DFT results

tetragonal strontium calcium oxide (Sr4CaO5) [I4/m]; r²SCAN; mass that the first step takes up from ice: 15.3 %
orthorhombic magnesium zirconium oxide (MgZr2O5) [Cmcm]; r²SCAN; mass that the first step takes up from ice: 6.3 %
calcium-ferrite-type CaGa2O4 [Pnma]; r²SCAN; mass that the first step takes up from ice: 4.4 %
tetragonal yttrium aluminum oxide (Y4Al2O) [I4/mmm]; r²SCAN; mass that the first step takes up from ice: 1.5 %